{"compound": "model 2 of the a-HfO2/a-SiO2 interface with a nearby oxygen vacancy", "system": "5.3 Å into the amorphous SiO2 from interface 1, total charge 0, reaction: Si-Si + a free H atom → Si• + H-Si, or a bridge of H", "method": "hybrid DFT (HSE06)", "remark": "one path at one site in one model; not checked against measurements", "energy of the initial state relative to the neutral site alone and a free H atom [eV]": 0.08, "energy of the transition state relative to the neutral site alone and a free H atom [eV]": 0.19, "energy of the final state relative to the neutral site alone and a free H atom [eV]": -1.60}
{"compound": "a regular Si-N bond near the interface of Si3N4 on the polar faces of Al0.25Ga0.75N", "system": "1.1 Å into the amorphous Si3N4 from interface 2, the N face, (000-1), of Al0.25Ga0.75N against Si3N4, total charge 0, reaction: among the atoms of Si-N + a free H atom, a step that forms N-H", "method": "LC-ωPBE", "remark": "one path at one site in one model; an end point may not be fully relaxed; the start is hardly a minimum; not checked against measurements", "energy of the initial state relative to the neutral site alone and a free H atom [eV]": -0.12}